bare (0001) face of ruthenium, reaction CCTBA → Co2(CO)5(C6H10)* + CO* (CCTBA = dicobalt hexacarbonyl tert-butylacetylene), lateral cell area: 1.01 nm² by rev-vdW-DF2//r²SCAN+rVV10 (remark: not checked against measurements; other bonds change too) → energy of the adsorbed products relative to the separated reactants, with surface annealing -6.69 eV
α-cristobalite SiO2(101) at a single-silanol coverage of 4.9 groups/nm², etch step (*O)2HfF2 + HF(g) → (*O)HfF3 + *OH (HF breaking the Hf-O back bond; once the site has reacted with 1 HF; Hf in place of the reacting Si atom; the site also has a dative bond to *OH), periodic slab with a lateral area of 1.63 nm² by rev-vdW-DF2//r²SCAN+rVV10 (remark: not checked against measurements; other bonds change too) → reaction energy at the most favourable site found (product relative to separated reactants) -0.61 eV